polar orthorhombic (Pca21) HfO2 with Mg on 3.12% of the cation sites and compensating vacancies on 1.56% of the O sites, (001) film at -3% biaxial strain, one quasi-random Hf31MgO63 cell
functional: HSE06 on r2SCAN+rVV10 geometries
remark: not checked against measurements
theoretical band gap (counting any defect levels): 5.37 eV

wurtzite GaN with Zn on 4.17% of the cation sites and Ti on 4.17% of the cation sites, stress-free, one quasi-random Ga44Zn2Ti2N48 cell
functional: HSE06
remark: this method missed its lab check
theoretical band gap (counting any defect levels): 3.20 eV

MgO in the rock-salt structure with Be occupying 1 of the 16 Mg sites in the cell, (001) film clamped to the lattice of NbN, space group Cm
functional: DD-PBE0 on r2SCAN+rVV10 geometries
remark: not checked against measurements
theoretical band gap: 7.05 eV

Hf0.5Zr0.5O2 (polar orthorhombic, No. 29) doped with In and Ta on 6.25% and 6.25% of the cation sites respectively, stress-free, one quasi-random Hf14Zr14In2Ta2O64 cell
functional: r2SCAN+rVV10
remark: not checked against measurements
theoretical band gap (counting any defect levels): 4.21 eV

polar Pca2₁ phase of Hf0.5Zr0.5O2 with 12.5 cat.% Nd and compensating vacancies on 3.12% of O sites, stress-free, one quasi-random Hf14Zr14Nd4O62 cell, lowest unconstrained path found for polarization reversal in 32 formula units
functional: HSE06 on r2SCAN+rVV10 geometries
remark: 4f levels left out
theoretical band gap (at the transition state): 4.99 eV

Mn-doped monoclinic HfO2 (P21/c) with Mn on 3.12% of cation sites and charge-compensating vacancies on 1.56% of O sites, stress-free, one quasi-random Hf31MnO63 cell
functional: r2SCAN+rVV10
remark: not checked against measurements
theoretical band gap (counting any defect levels): 2.26 eV

rock salt GaN with Mg on 25% of the cation sites and Hf on 25% of the cation sites, stress-free, one quasi-random Ga24Mg12Hf12N48 cell
functional: r2SCAN+rVV10
remark: the same calculation in HSE06 missed its lab check
theoretical band gap (counting any defect levels): 2.33 eV

polar orthorhombic HfO2 (space group Pca2₁), (101) film at +2% biaxial strain
functional: r2SCAN
remark: not checked against measurements
theoretical band gap: 4.93 eV

monoclinic Hf0.5Zr0.5O2 (P21/c) alloyed with Ce at 6.25% of the metal sites, clamped to the polar phase's (001) plane at +2% biaxial strain, in its own lowest orientation, one quasi-random Hf15Zr15Ce2O64 cell
functional: r2SCAN+rVV10
remark: not checked against measurements
theoretical band gap (counting any defect levels): 2.45 eV

Y-doped monoclinic HfO2 (P21/c) with Y on 6.25% of cation sites and charge-compensating vacancies on 1.56% of O sites, clamped to the polar phase's (111) plane at +2% biaxial strain, in its own lowest orientation, one quasi-random Hf30Y2O63 cell
functional: HSE06 on r2SCAN+rVV10 geometries
remark: not checked against measurements
theoretical band gap (counting any defect levels): 5.12 eV

rutile-structured TiO2 with 2 aluminum substituted for titanium and 1 missing oxygen atom per 16 formula units, lowest arrangement found, (101) film strained 50% of the way to the lattice of MoO2, space group P1
functional: DD-PBE0 on r2SCAN+rVV10 geometries
remark: not checked against measurements; the rutile cell can't hold a distortion that may lower it; for one orientation of the dopants
theoretical band gap: 3.46 eV

polar orthorhombic (Pca21) HfO2 with Er on 12.5% of the cation sites and compensating vacancies on 3.12% of the O sites, stress-free, one quasi-random Hf28Er4O62 cell
functional: r2SCAN
remark: not checked against measurements; 4f levels left out
theoretical band gap (counting any defect levels): 4.33 eV

t-ZrO2 (space group P42/nmc) with 6.25% Mo on the cation sublattice and 3.12% compensating cation vacancies per cation site, stress-free, one quasi-random Zr29Mo2O64 cell
functional: r2SCAN+rVV10
remark: not checked against measurements
theoretical band gap (counting any defect levels): 2.48 eV

AlN (wurtzite), Lu content 33.3% of cation sites, (0001) film at 0% biaxial strain, one quasi-random Al32Lu16N48 cell, lowest unconstrained path found for polarization reversal in 48 formula units
functional: HSE06 on r2SCAN+rVV10 geometries
theoretical band gap (at the transition state): 3.99 eV

TiO2:Sn (rutile, 4 Sn_Ti in 8 f.u.), one quasi-random cell, stress-free, space group Cm
functional: DD-PBE0 on r2SCAN+rVV10 geometries
remark: not checked against measurements
theoretical band gap: 3.55 eV

AlN (wurtzite), Gd content 16.7% of cation sites, (0001) film at +1% biaxial strain, one quasi-random Al40Gd8N48 cell, uniform polarization reversal through the layered hexagonal structure
functional: HSE06 on r2SCAN+rVV10 geometries
remark: 4f levels left out
theoretical band gap (at the transition state): 3.01 eV